DFT results

Ti3TaMn4 (Pmmm) was studied in r2SCAN meta-GGA, where its DOS at the Fermi level (SOC included) equals 0.66 per eV per atom and its cohesive energy with SOC equals 4.42 eV/atom.
Within r2SCAN meta-GGA, Li2Cu2PuSe4 (C2/m) is found to have a Cu quadrupolar coupling constant CQ (absolute value) of 5.95 MHz and a highest ν_NQR(Cu) of 3.33 MHz.
RbGeI3 (Pnma) was studied in r2SCAN+rVV10, where its mean energy of the filled iodine 5p states measured from the valence band edge equals -1.83 eV.
AlCr2Te4 (Fd-3m) was studied in r2SCAN+rVV10, where its mean net atomic charge of Al from Bader analysis equals 1.89 e, its mean net atomic charge of Cr from Bader analysis equals 1.00 e and its mean net atomic charge of Te from Bader analysis equals -0.97 e.
Cu9O2(SeO3)4Cl6 (P1) was studied in r2SCAN+U, where its dNN(Se–O) equals 1.70 Å, its dNN(Cu–O) equals 1.89 Å and its dNN(Cu–Cl) equals 2.22 Å.
Y4Mo4O11 (Pbam) was studied in r2SCAN+U, where its second-order elastic constant C44 equals 42.3 GPa, its second-order elastic constant C55 equals 41.0 GPa and its second-order elastic constant C66 equals 64.4 GPa.
BaIr2B2 (I4/mmm) was studied in r2SCAN meta-GGA, where its Ba 5p PDOS per atom integrated over occupied states equals 6.0, its centre of gravity of the occupied Ba 5p states with respect to the Fermi energy equals -13.75 eV, its Ir 5d PDOS per atom integrated over occupied states equals 7.9, its centre of gravity of the occupied Ir 5d states with respect to the Fermi energy equals -3.85 eV, its B 2p PDOS per atom integrated over occupied states equals 2.6 and its centre of gravity of the occupied B 2p states with respect to the Fermi energy equals -4.24 eV.
Within r2SCAN meta-GGA, Ti2MoGe (P4/mmm) is found to have a Ge 4p PDOS per atom integrated over occupied states of 3.2 and a centre of gravity of the occupied Ge 4p states with respect to the Fermi energy of -3.69 eV.